{"compound": "clean Pt(111) vs. amorphous HfO2 with 6.7 OH/nm²", "system": "initial uptake of tetrakis(dimethylamido)hafnium after the inhibitor trimethoxy(propyl)silane (100 Pa; a layer with a one-molecule gap in each cell wherever it stays), precursor at 10 Pa", "method": "transition-state theory on r²SCAN+rVV10 (no better than guessing on published processes)", "remark": "this method missed its lab check on sticking probabilities; first steps on ideal surfaces, not a film's selectivity; one patch of a glass that a learned potential made; the limits are for a further step that takes 1 s or no time; this approach missed its lab check on selectivity; uptake on Pt(111) is rough", "lower limit of the common logarithm of the Pt(111)-to-HfO2 uptake-rate ratio at 150 °C": 4.1, "upper limit of the common logarithm of the uptake rate on Pt(111) divided by that on HfO2, 150 °C": 11.6}